Relaxed structures from a DFT study of interstitial Li at the Si core of the 90° Shockley partial in SiC (F-43m)

They can include metastable forms and reference structures, such as a clean host or a free molecule. Learned potentials proposed many of the starting structures, and made any amorphous part.

The defect in the dipole's cell (C288LiSi288, charge +3), relaxed in r2SCAN:
577
Lattice="15.0888 -15.1411 0.0158 16.9147 15.1411 -0.0209 0 0 12.3218" pbc="T T T"
C 15.707 -12.927 0.015
Si 17.447 -12.279 0.019
C 12.055 -10.419 0.012
C 17.392 -10.395 0.012
Si 13.834 -9.782 0.011
Si 19.138 -9.73 0.008
C 8.444 -7.888 0.017
C 20.927 -5.375 0.004
Si 22.701 -4.781 0.019
Si 6.599 -4.716 0.012
C 22.754 -2.898 0.02
C 27.847 -2.916 0.006
C 6.521 -2.81 0.012
Si 2.856 -2.2 0.006
C 2.621 -0.311 0.041
Si 0.804 0.324 0.009
Si 6.016 0.39 0.026
C 27.268 2.155 0.006
C 5.869 2.268 -0.001
Si 29.042 2.825 -0.004
C 18.152 4.734 -0.004
C 23.548 4.68 0.028
C 12.87 4.77 0
Si 25.351 5.321 0.005
Si 14.635 5.385 -0.002
Si 19.951 5.352 0.002
C 9.34 7.249 -0.006
C 14.637 7.257 0.002
C 19.966 7.251 0.001
Si 11.106 7.86 0.016
Si 16.402 7.889 -0.003
Si 21.755 7.877 0.006
C 11.083 9.717 0.044
C 16.363 9.774 -0.005
C 21.73 9.785 -0.002
Si 12.829 10.358 0.003
Si 18.124 10.404 -0.008
C 18.025 12.296 -0.015
Si 14.471 12.907 -0.017
Si 10.965 0.515 0.107
Si 23.544 2.752 0.063
Si 24.525 -2.322 0.168
C 25.058 -0.5 0.605
Si 8.903 0.586 1.121
C 26.592 -0.494 1.317
C 13.053 -12.937 1.55
C 20.027 -10.358 1.536
C 11.133 -7.894 1.548
C 16.491 -7.882 1.546
C 21.774 -7.873 1.538
Si 12.932 -7.263 1.546
Si 23.545 -7.283 1.548
Si 18.259 -7.243 1.544
C 12.97 -5.359 1.541
C 18.292 -5.364 1.54
C 7.556 -5.303 1.546
Si 9.376 -4.692 1.508
Si 14.777 -4.735 1.54
Si 20.067 -4.747 1.543
C 20.149 -2.865 1.535
C 14.883 -2.839 1.535
C 9.432 -2.75 1.452
Si 21.926 -2.27 1.55
Si 11.363 -2.164 1.51
Si 16.704 -2.204 1.53
C 22.17 -0.381 1.485
C 16.939 -0.317 1.513
Si 13.52 0.332 1.537
Si 18.767 0.314 1.49
Si 30.173 0.311 1.516
C 3.258 2.23 1.542
C 13.651 2.22 1.531
C 18.96 2.201 1.522
C 8.46 2.348 1.471
Si 20.797 2.804 1.53
Si 4.965 2.923 1.524
Si 15.434 2.855 1.532
Si 10.216 2.979 1.516
C 15.495 4.737 1.537
C 20.846 4.709 1.541
C 26.244 4.662 1.54
C 10.224 4.811 1.534
Si 6.689 5.42 1.511
Si 11.997 5.396 1.538
Si 17.278 5.369 1.537
C 22.668 7.25 1.549
C 17.289 7.258 1.539
Si 13.751 7.879 1.543
Si 19.069 7.883 1.539
C 13.716 9.752 1.547
C 19.035 9.78 1.536
Si 15.463 10.396 1.536
Si 20.808 10.404 1.536
C 15.373 12.281 1.525
Si 17.107 12.929 1.527
C 16.896 14.821 1.527
Si 14.809 -12.295 1.555
C 14.738 -10.407 1.552
Si 11.131 -9.814 1.553
Si 16.5 -9.768 1.551
Si 7.546 -7.247 1.559
C 23.543 -5.441 1.556
Si 25.293 -4.834 1.623
C 3.785 -2.835 1.558
Si 26.966 -2.329 1.554
Si 5.527 -2.219 1.557
C 5.33 -0.268 1.637
C 11.771 -0.305 1.559
Si 3.461 0.35 1.576
Si 26.268 2.721 1.552
Si 22.655 5.322 1.567
C 11.991 7.25 1.553
C 25.264 -2.994 1.713
C 24.383 2.106 1.655
Li 7.272 -0.811 1.897
Si 23.92 0.231 1.867
C 9.102 -0.285 2.881
C 29.281 -0.338 3.014
Si 21.342 0.27 3.015
Si 27.401 0.263 2.964
Si 10.887 0.354 3.039
C 11.016 2.238 3.047
Si 7.572 2.975 3.013
C 7.577 4.814 3.044
C 15.716 -12.926 3.096
Si 17.455 -12.279 3.1
C 12.051 -10.426 3.091
C 17.394 -10.399 3.092
Si 13.832 -9.786 3.09
Si 19.141 -9.746 3.084
C 8.444 -7.888 3.097
C 13.824 -7.889 3.086
C 19.13 -7.881 3.083
Si 15.607 -7.257 3.085
Si 20.893 -7.264 3.08
Si 10.24 -7.25 3.085
C 15.646 -5.365 3.08
C 20.903 -5.412 3.083
C 10.264 -5.313 3.072
Si 22.67 -4.841 3.089
Si 6.66 -4.655 3.09
Si 12.091 -4.723 3.079
Si 17.434 -4.733 3.079
C 22.676 -3.017 3.086
C 27.85 -2.903 3.102
C 12.178 -2.817 3.08
C 17.535 -2.845 3.074
C 6.658 -2.655 3.08
Si 2.856 -2.201 3.104
Si 8.696 -2.172 3.063
Si 14.042 -2.202 3.077
Si 19.329 -2.22 3.073
C 2.641 -0.307 3.109
C 14.313 -0.314 3.085
C 19.544 -0.333 3.051
Si 0.82 0.326 3.082
Si 16.125 0.327 3.071
C 16.285 2.213 3.071
C 21.657 2.157 3.093
C 27.244 2.161 3.066
C 5.818 2.372 3.08
Si 18.093 2.844 3.068
Si 29.031 2.815 3.063
Si 12.798 2.865 3.059
C 12.846 4.737 3.076
C 18.159 4.736 3.075
C 23.546 4.679 3.128
Si 25.352 5.318 3.087
Si 9.341 5.416 3.067
Si 14.623 5.369 3.075
Si 19.959 5.357 3.08
C 14.629 7.245 3.082
C 9.338 7.258 3.08
C 19.978 7.265 3.079
Si 11.109 7.855 3.098
Si 16.398 7.883 3.078
Si 21.773 7.897 3.085
C 11.092 9.701 3.127
C 16.361 9.77 3.077
C 21.768 9.832 3.076
Si 12.828 10.361 3.093
Si 18.123 10.403 3.076
C 18.025 12.295 3.07
Si 14.465 12.916 3.057
Si 23.534 2.754 3.185
Si 24.358 -2.346 3.265
Si 5.961 0.55 3.266
C 23.844 -0.513 3.729
Si 8.135 0.531 4.244
C 22.304 -0.501 4.401
C 26.735 -0.382 4.548
C 8.426 2.33 4.547
C 13.039 -12.941 4.625
Si 14.803 -12.3 4.633
C 14.734 -10.41 4.632
C 20.027 -10.349 4.636
Si 11.149 -9.79 4.631
Si 16.498 -9.771 4.631
C 11.142 -7.88 4.625
C 16.488 -7.886 4.626
C 21.778 -7.874 4.622
Si 12.937 -7.258 4.625
Si 23.547 -7.275 4.636
Si 7.545 -7.245 4.638
Si 18.256 -7.248 4.623
C 12.974 -5.356 4.619
C 18.287 -5.372 4.621
C 23.545 -5.426 4.643
C 7.557 -5.299 4.633
Si 20.061 -4.762 4.62
Si 9.379 -4.702 4.63
Si 14.78 -4.736 4.62
C 20.136 -2.89 4.616
C 3.824 -2.823 4.627
C 9.446 -2.76 4.649
C 14.886 -2.841 4.618
Si 21.909 -2.327 4.608
Si 26.96 -2.272 4.631
Si 5.592 -2.15 4.637
Si 11.333 -2.194 4.637
Si 16.705 -2.205 4.615
C 11.605 -0.298 4.621
C 16.934 -0.318 4.615
Si 13.498 0.347 4.608
Si 18.747 0.318 4.598
Si 30.15 0.308 4.574
C 3.256 2.235 4.632
C 13.629 2.222 4.61
C 18.947 2.206 4.613
Si 20.778 2.819 4.618
Si 26.339 2.802 4.638
Si 4.962 2.941 4.628
Si 10.178 2.916 4.564
Si 15.432 2.855 4.608
C 15.49 4.736 4.616
C 20.839 4.721 4.625
C 26.279 4.707 4.623
C 10.212 4.766 4.602
Si 22.648 5.336 4.649
Si 6.694 5.417 4.596
Si 11.982 5.377 4.613
Si 17.278 5.368 4.615
C 11.985 7.234 4.634
C 17.29 7.257 4.618
C 22.666 7.259 4.631
Si 13.748 7.869 4.622
Si 19.072 7.886 4.619
C 13.717 9.74 4.626
C 19.043 9.784 4.614
Si 15.462 10.396 4.615
Si 20.82 10.42 4.616
C 15.371 12.285 4.604
Si 17.107 12.93 4.607
C 16.893 14.823 4.591
Si 25.302 -4.823 4.681
C 25.279 -2.974 4.738
C 5.2 -0.277 4.73
Si 3.415 0.348 4.673
C 24.557 2.14 4.74
Si 24.988 0.257 4.953
C 8.064 -0.266 6.026
Si 21.516 0.26 6.045
Si 8.378 -2.171 6.127
Si 19.341 -2.219 6.149
C 19.632 -0.337 6.098
C 29.363 -0.341 6.129
Si 16.101 0.326 6.147
Si 27.566 0.261 6.082
Si 11.095 0.504 6.146
C 21.689 2.158 6.135
C 11.012 2.302 6.139
Si 12.823 2.9 6.147
Si 7.577 2.958 6.099
C 7.578 4.795 6.133
Si 9.342 5.394 6.143
C 18.038 12.299 6.149
Si 14.47 12.906 6.145
C 15.71 -12.926 6.176
Si 17.449 -12.275 6.181
C 12.055 -10.419 6.173
C 17.394 -10.393 6.173
Si 13.834 -9.782 6.173
Si 19.139 -9.728 6.169
C 8.444 -7.885 6.179
C 13.824 -7.886 6.168
C 19.136 -7.862 6.165
Si 10.244 -7.259 6.168
Si 15.608 -7.256 6.167
Si 20.904 -7.245 6.162
C 15.646 -5.364 6.163
C 20.928 -5.377 6.164
C 10.277 -5.341 6.159
Si 22.701 -4.782 6.18
Si 6.612 -4.697 6.173
Si 12.097 -4.735 6.162
Si 17.435 -4.733 6.161
C 22.754 -2.899 6.181
C 27.846 -2.919 6.168
C 6.562 -2.777 6.167
C 12.198 -2.83 6.161
C 17.539 -2.844 6.156
Si 2.877 -2.196 6.179
Si 14.043 -2.21 6.158
C 2.622 -0.306 6.206
C 14.275 -0.316 6.154
Si 0.803 0.324 6.172
Si 6.03 0.423 6.211
C 16.27 2.212 6.152
C 27.268 2.155 6.167
C 5.869 2.281 6.159
Si 18.083 2.846 6.15
Si 23.545 2.753 6.225
Si 29.042 2.825 6.157
C 18.151 4.735 6.158
C 23.549 4.681 6.189
C 12.847 4.752 6.157
Si 25.351 5.322 6.166
Si 14.627 5.376 6.157
Si 19.952 5.355 6.164
C 9.34 7.24 6.156
C 14.631 7.249 6.163
C 19.97 7.257 6.162
Si 11.104 7.855 6.176
Si 16.4 7.886 6.158
Si 21.76 7.886 6.168
C 11.082 9.713 6.205
C 16.365 9.773 6.156
C 21.743 9.8 6.158
Si 12.828 10.355 6.164
Si 18.129 10.407 6.154
Si 24.524 -2.323 6.329
C 25.058 -0.501 6.766
C 26.591 -0.495 7.477
C 9.413 -2.76 7.636
C 22.172 -0.381 7.646
Si 8.499 0.529 7.599
C 13.053 -12.938 7.71
Si 14.809 -12.295 7.716
C 14.738 -10.407 7.712
C 20.028 -10.355 7.698
Si 11.131 -9.814 7.715
Si 16.501 -9.768 7.712
C 11.132 -7.894 7.711
C 16.491 -7.883 7.707
C 21.775 -7.877 7.699
Si 12.931 -7.264 7.709
Si 23.546 -7.287 7.708
Si 7.544 -7.245 7.721
Si 18.259 -7.244 7.705
C 12.969 -5.357 7.707
C 18.293 -5.366 7.701
C 23.543 -5.444 7.716
C 7.551 -5.303 7.711
Si 9.369 -4.696 7.681
Si 14.777 -4.737 7.703
Si 20.068 -4.749 7.703
C 20.15 -2.867 7.696
C 3.84 -2.805 7.72
C 14.88 -2.84 7.701
Si 21.927 -2.27 7.711
Si 26.965 -2.33 7.715
Si 11.306 -2.194 7.675
Si 16.702 -2.207 7.694
Si 5.622 -2.149 7.734
C 11.601 -0.291 7.688
C 16.929 -0.319 7.678
Si 18.765 0.313 7.653
Si 30.171 0.31 7.675
Si 3.465 0.358 7.734
Si 13.483 0.353 7.69
C 3.26 2.236 7.703
C 13.623 2.225 7.689
C 18.957 2.2 7.683
C 8.412 2.323 7.663
Si 26.268 2.722 7.713
Si 20.797 2.804 7.691
Si 4.967 2.93 7.698
Si 10.192 2.931 7.706
Si 15.427 2.857 7.692
C 15.487 4.737 7.697
C 20.845 4.709 7.701
C 26.244 4.662 7.701
C 10.206 4.771 7.693
Si 22.654 5.323 7.728
Si 6.69 5.417 7.674
Si 11.983 5.378 7.704
Si 17.276 5.37 7.697
C 11.983 7.235 7.713
C 17.29 7.26 7.699
C 22.667 7.251 7.71
Si 13.746 7.872 7.705
Si 19.073 7.89 7.7
C 13.713 9.746 7.707
C 19.047 9.79 7.697
Si 15.463 10.393 7.696
Si 20.825 10.429 7.698
C 15.373 12.279 7.685
Si 17.109 12.929 7.687
C 16.891 14.82 7.685
Si 25.293 -4.836 7.783
C 5.367 -0.249 7.787
C 24.384 2.106 7.816
C 25.264 -2.996 7.874
Si 23.921 0.231 8.028
C 9.079 -0.297 9.141
Si 27.401 0.262 9.124
Si 19.141 -9.747 9.249
C 13.825 -7.89 9.247
C 19.13 -7.882 9.245
Si 15.608 -7.258 9.246
Si 20.893 -7.264 9.241
Si 10.239 -7.25 9.248
C 15.647 -5.367 9.241
C 20.904 -5.412 9.243
C 10.26 -5.316 9.238
Si 22.671 -4.841 9.249
Si 12.083 -4.717 9.243
Si 17.434 -4.734 9.24
C 22.677 -3.018 9.247
C 12.156 -2.803 9.24
C 17.536 -2.847 9.234
Si 14.021 -2.204 9.237
Si 19.329 -2.222 9.233
Si 8.586 -2.149 9.208
C 14.246 -0.313 9.239
C 19.544 -0.335 9.21
C 29.28 -0.338 9.174
Si 0.817 0.325 9.236
Si 16.097 0.328 9.225
Si 21.342 0.269 9.175
C 11.006 2.236 9.227
C 16.274 2.212 9.227
C 27.244 2.161 9.226
C 5.814 2.366 9.248
Si 18.087 2.842 9.227
Si 29.031 2.814 9.224
Si 12.79 2.865 9.239
Si 7.554 2.988 9.227
C 12.841 4.735 9.24
C 18.155 4.735 9.234
C 7.574 4.818 9.214
Si 25.352 5.318 9.248
Si 9.34 5.408 9.236
Si 14.62 5.368 9.24
Si 19.957 5.355 9.24
C 14.628 7.244 9.243
C 9.339 7.252 9.239
C 19.976 7.263 9.24
Si 16.397 7.883 9.24
Si 21.77 7.896 9.246
C 16.362 9.77 9.236
C 21.764 9.828 9.239
Si 18.125 10.405 9.234
C 18.031 12.296 9.226
Si 14.464 12.915 9.217
C 15.715 -12.926 9.255
Si 17.454 -12.278 9.263
C 12.051 -10.427 9.252
C 17.394 -10.399 9.253
Si 13.832 -9.786 9.251
C 8.443 -7.89 9.258
Si 6.65 -4.658 9.258
C 27.849 -2.905 9.262
C 6.652 -2.673 9.261
Si 2.867 -2.199 9.252
C 2.633 -0.306 9.256
Si 10.845 0.367 9.263
C 21.657 2.156 9.253
Si 23.533 2.753 9.345
C 23.545 4.679 9.289
Si 11.108 7.851 9.26
C 11.092 9.699 9.287
Si 12.828 10.359 9.253
Si 24.358 -2.347 9.426
Si 5.993 0.526 9.396
C 23.844 -0.513 9.89
Si 8.09 0.522 10.484
C 22.304 -0.501 10.562
C 26.736 -0.382 10.709
Si 30.15 0.308 10.734
C 8.434 2.325 10.735
C 16.894 14.823 10.75
C 13.038 -12.941 10.786
Si 14.803 -12.301 10.793
C 14.734 -10.411 10.792
C 20.025 -10.353 10.799
Si 11.15 -9.791 10.792
Si 16.498 -9.771 10.792
C 11.142 -7.881 10.786
C 16.488 -7.887 10.787
C 21.776 -7.869 10.783
Si 12.936 -7.257 10.785
Si 23.546 -7.275 10.796
Si 7.543 -7.248 10.799
Si 18.256 -7.249 10.784
C 12.973 -5.355 10.777
C 18.288 -5.373 10.782
C 23.545 -5.426 10.802
C 7.551 -5.308 10.796
Si 20.062 -4.762 10.781
Si 25.302 -4.823 10.842
Si 9.368 -4.693 10.789
Si 14.779 -4.734 10.778
C 20.136 -2.89 10.777
C 3.809 -2.832 10.789
C 9.408 -2.751 10.789
C 14.883 -2.84 10.77
Si 21.909 -2.327 10.769
Si 26.961 -2.272 10.792
Si 5.571 -2.156 10.792
Si 11.304 -2.167 10.805
Si 16.701 -2.205 10.771
C 11.577 -0.275 10.831
C 16.922 -0.318 10.763
Si 3.408 0.342 10.816
Si 13.442 0.345 10.795
Si 18.74 0.317 10.752
C 3.25 2.232 10.793
C 13.635 2.221 10.772
C 18.944 2.205 10.77
Si 20.776 2.818 10.777
Si 26.339 2.801 10.798
Si 4.96 2.93 10.797
Si 10.196 2.92 10.769
Si 15.428 2.852 10.771
C 15.491 4.735 10.776
C 20.837 4.718 10.785
C 26.279 4.707 10.783
C 10.213 4.773 10.769
Si 22.647 5.333 10.809
Si 6.688 5.423 10.765
Si 11.986 5.38 10.785
Si 17.277 5.366 10.776
C 11.987 7.238 10.796
C 17.289 7.255 10.778
C 22.664 7.255 10.791
Si 13.749 7.871 10.785
Si 19.07 7.883 10.78
C 13.717 9.742 10.786
C 19.038 9.779 10.775
Si 15.462 10.396 10.775
Si 20.812 10.414 10.776
C 15.37 12.285 10.762
Si 17.106 12.93 10.763
C 25.279 -2.974 10.898
C 5.168 -0.284 10.856
C 24.557 2.14 10.901
Si 24.989 0.257 11.114
C 7.821 -0.284 12.188
Si 21.515 0.26 12.203
Si 27.567 0.261 12.243
C 13.824 -7.886 12.327
C 19.135 -7.863 12.326
Si 10.244 -7.258 12.326
Si 15.608 -7.255 12.327
Si 20.903 -7.242 12.324
C 15.646 -5.363 12.321
C 10.278 -5.34 12.313
Si 12.097 -4.729 12.318
Si 17.434 -4.732 12.32
C 12.203 -2.83 12.308
C 17.537 -2.842 12.313
Si 8.336 -2.176 12.253
Si 14.044 -2.202 12.311
Si 19.339 -2.218 12.307
C 14.296 -0.316 12.305
C 19.629 -0.336 12.254
C 29.365 -0.34 12.29
Si 16.099 0.326 12.3
C 16.277 2.212 12.311
C 21.688 2.158 12.295
C 11.084 2.358 12.308
Si 18.083 2.845 12.31
Si 12.839 2.913 12.314
Si 7.578 2.962 12.278
C 7.574 4.804 12.294
Si 9.342 5.404 12.307
